DFT results

With r2SCAN, we obtain for MgMnTe2 (P-4m2) a bulk modulus B of 39 GPa.
With r²SCAN+rVV10, we obtain for AuFe2GaTe4(112) (I-42m) a surface energy γ of 0.41 J/m^2.
Calculations on orthorhombic perovskite neodymium scandium oxide with derived from DFT (r²SCAN) (remark: 4f levels left out) yield a r²SCAN bandgap before the G₀W₀ correction of 4.92 eV.
With r2SCAN, we obtain for Y12Co6Ag (Im-3) a formation energy from the elements of -0.08 eV/atom.
With r2SCAN, we obtain for K2SiTe4Zn (I-42m) a formation energy from the elements of -0.74 eV/atom.
With r2SCAN, we obtain for rock-salt magnesium telluride a G of 34 GPa and a Young's modulus (Y) of 83.1 GPa.
Calculations on Bi2CoFeO6 (P4mm) with HSE06 yield an average volume per atom of 13.2 A^3/atom.
Calculations on AsTeZr (Immm) with r2SCAN yield an average volume per atom of 24.1 A^3/atom.
With r²SCAN+rVV10, we obtain for InS3Sb (P21/m) an average volume per atom of 24.1 A^3/atom.
With PBEsol+DMFT at 600 K with a fixed double counting, paramagnetic, we obtain for Mn2Ga3 (P4/m) an E_g (DMFT, paramagnetic) of 0.0 eV, a largest instantaneous local magnetic moment along one axis from DMFT of 3.16 Bohr magnetons and a long-time μ_loc (DMFT) of 2.83 Bohr magnetons.
Calculations on CaAl2Sb2O7 (R32) with HSE06 yield a calculated band gap of 4.31 eV.
With HSE06, we obtain for KLiTe (P4/nmm) a Heyd–Scuseria–Ernzerhof (HSE06) bulk modulus B of 20.4 GPa, a HSE06 shear modulus G of 13 GPa and a HSE06 Young's modulus of 31 GPa.